DFT results

Cu2O in Pn-3m, N on O's site by HSE06 → nearest-neighbor N-Cu distance (charge state +1) 1.80 Å, displacement of N from the lattice site in charge state +1 0.04 Å, nearest-neighbor N-Cu distance (charge state 0) 1.80 Å, displacement of N from the lattice site in charge state 0 0.05 Å, nearest-neighbor N-Cu distance (charge state -1) 1.81 Å, displacement of N from the lattice site in charge state -1 0.01 Å